DFT results

HISS run on Fe-Co compound Fe₆Co [R3̄m, no. 166], (0001)-oriented surface, 11.3 Å thick layer (remark: doubtful: it includes the strain energy of another functional's geometry) finished: surface energy per unit area = 2.18 J/m2
PBEsol run on Mg2 O4 Si1 [Fddd, no. 70], (010)-oriented surface, 11.6 Å thick layer finished: surface energy per unit area = 0.91 J/m2
PBEsol run on CrRu2 [Pnma], (010) surface, 6.0 Å film finished: surface energy per unit area = 3.10 J/m2
HISS run on Nb3Au [P4/mmm], (110) surface, 4.8 Å film (remark: doubtful: it includes the strain energy of another functional's geometry) finished: surface energy per unit area = 2.06 J/m2
LDA run on Ti2FePtSb2 [I-42d], (110) surface, 8.5 Å film (remark: doubtful: it includes the strain energy of another functional's geometry) finished: surface energy per unit area = 1.94 J/m2
TM run on Ti4VN4 [I4/m], (001) surface, 4.2 Å film (remark: doubtful: it includes the strain energy of another functional's geometry) finished: surface energy per unit area = 1.90 J/m2
HSE06 run on Ag-In compound AgIn₅ [P4/mmm, no. 123], (110)-oriented surface, 9.2 Å thick layer (remark: doubtful: it includes the strain energy of another functional's geometry) finished: surface energy per unit area = 0.43 J/m2
PBEsol run on Al1 Ga2 N1 P2 [I4̄m2, no. 119], (100)-oriented surface, 5.5 Å thick layer finished: surface energy per unit area = 1.01 J/m2
PBEsol run on Co-Pt-Zn compound CoPt₄Zn [P4/mmm, no. 123], (110)-oriented surface, 3.9 Å thick layer finished: surface energy per unit area = 2.25 J/m2
PBEsol run on Hf-Nb-In compound HfNbIn [I4mm, no. 107], (110)-oriented surface, 22.6 Å thick layer finished: surface energy per unit area = 1.83 J/m2
MACE-MPA-0 (machine-learned potential) run on Fe-Ir compound FeIr₂ [P3̄m1, no. 164], (112̄0)-oriented surface, 6.7 Å thick layer finished: surface energy per unit area = 2.69 J/m2
HSE12s run on Mg2ZnO3 [P4/nmm], (001) surface, 12.7 Å film (remark: doubtful: it includes the strain energy of another functional's geometry) finished: surface energy per unit area = 0.71 J/m2
MACE-MPA-0 (machine-learned potential) run on Cr2Rh5 [C2/c], (001) surface, 13.5 Å film finished: surface energy per unit area = 2.48 J/m2
HISS run on lead tin selenide Pb₃SnSe₄ [I4/mmm, no. 139], (100)-oriented surface, 9.1 Å thick layer (remark: doubtful: it includes the strain energy of another functional's geometry) finished: surface energy per unit area = 0.26 J/m2
r²SCAN+SOC run on Al1 As4 B3 [R3m, no. 160], (112̄0)-oriented surface, 8.7 Å thick layer (remark: doubtful: it includes the strain energy of another functional's geometry) finished: surface energy per unit area = 0.89 J/m2
PBEsol run on zirconium telluride Zr₃Te [P4/mmm, no. 123], (110)-oriented surface, 7.8 Å thick layer finished: surface energy per unit area = 1.40 J/m2
BEEF-vdW run on calcium yttrium oxide CaY₂O₂ [I4/mmm, no. 139], (100)-oriented surface, 9.7 Å thick layer (remark: doubtful: it includes the strain energy of another functional's geometry) finished: surface energy per unit area = 0.74 J/m2
PBEsol run on Co3Al4 [R-3m], (0001) surface, 19.2 Å film finished: surface energy per unit area = 1.85 J/m2
HSE06 run on hafnium titanium bismuth phosphide Hf₃TiBi₂P₂ [P3m1, no. 156], (112̄0)-oriented surface, 3.8 Å thick layer (remark: doubtful: it includes the strain energy of another functional's geometry) finished: surface energy per unit area = 1.03 J/m2
PBEsol+D3 run on gallium phosphide GaP [R3̄m, no. 166], (0001)-oriented surface, 19.1 Å thick layer (remark: doubtful: it includes the strain energy of another functional's geometry) finished: surface energy per unit area = 1.86 J/m2; vs expt.: GaP (F-43m): surface energy = 1.5 J/m² (single crystal, (110) face, indentation bend fracture)
HSEsol run on Ca2MgAg3 [P-3m1], (10-10) surface, 4.3 Å film (remark: doubtful: it includes the strain energy of another functional's geometry) finished: surface energy per unit area = 0.78 J/m2
PET-MAD-S 1.6 (machine-learned potential) run on thallium indium bromide Tl₄InBr₅ [I4/m, no. 87], (100)-oriented surface, 5.2 Å thick layer finished: surface energy per unit area = 0.14 J/m2
PET-OMAD-S (machine-learned potential) run on calcium yttrium selenide CaY₂Se₄ [Imma, no. 74], (110)-oriented surface, 14.5 Å thick layer finished: surface energy per unit area = 0.43 J/m2
r²SCAN+SOC run on scandium telluride ScTe [P4/nmm, no. 129], (110)-oriented surface, 5.6 Å thick layer (remark: doubtful: it includes the strain energy of another functional's geometry) finished: surface energy per unit area = 0.31 J/m2
BEEF-vdW run on uranium arsenide UAs₂ [P4/nmm, no. 129], (100)-oriented surface, 9.8 Å thick layer (remark: doubtful: it includes the strain energy of another functional's geometry) finished: surface energy per unit area = 1.29 J/m2
SevenNet-0 (machine-learned potential) run on ordered Na₀.₅Li₀.₅O [P6₃/mmc, no. 194], (112̄0)-oriented surface, 8.2 Å thick layer finished: surface energy per unit area = 0.56 J/m2
PBEsol run on Ti-Rh-Pt compound Ti₅Rh₄Pt [P4/mmm, no. 123], (101)-oriented surface, 11.4 Å thick layer finished: surface energy per unit area = 2.39 J/m2
MACE-MPA-0 (machine-learned potential) run on BaSr4Ca8 [C2/m], (110) surface, 10.3 Å film finished: surface energy per unit area = 0.41 J/m2
LDA run on TiMo3 [Fm-3m], (110) surface, 11.0 Å film (remark: doubtful: it includes the strain energy of another functional's geometry) finished: surface energy per unit area = 2.96 J/m2
PBEsol run on Fe5Co4Ge [C2/m], (100) surface, 23.0 Å film finished: surface energy per unit area = 3.08 J/m2
HSE06 run on Sc-Zn-Al compound Sc₅Zn₄Al [P4/mmm, no. 123], (101)-oriented surface, 13.0 Å thick layer (remark: doubtful: it includes the strain energy of another functional's geometry) finished: surface energy per unit area = 1.57 J/m2
r²SCAN+rVV10 run on ordered PbS₀.₆Se₀.₄ [I4/mmm, no. 139], (110)-oriented surface, 12.0 Å thick layer finished: surface energy per unit area = 0.33 J/m2